Computed values

PET-OMAD-S (machine-learned potential) run on Pb5S4Se in I4/mmm (remark: without LO-TO splitting) finished: highest optical phonon frequency at Γ = 201 cm^-1
PET-OMat-S+D3(BJ) (machine-learned potential) run on S3Se3Sn2Zr in P3m1, +1% equibiaxial strain in (0001) (remark: without LO-TO splitting) finished: highest optical phonon frequency at Γ = 315 cm^-1
optB88-vdW run on NiP2Y in I-4m2 (remark: without LO-TO splitting) finished: highest optical phonon frequency at Γ = 373 cm^-1
DFT-PBEsol run on NbPtCu4 in F-43m (remark: without LO-TO splitting) finished: highest optical phonon frequency at Γ = 387 cm^-1